Simulation summary

With PBEsol on r2SCAN geometries, we obtain for substitutional La on the Nb site in amorphous NbN (mean over sites) (remark: not checked against measurements; a learned potential made the glass; only 2 sites gave a value; sites were chosen for an easy hop of the host's atom) a migration barrier into a neighboring Nb vacancy of 0.75 eV and a ΔQ relative to Nb self-diffusion (ΔEm − Eb, vacancy mechanism, Eb > 0 for attraction) of -1.64 eV.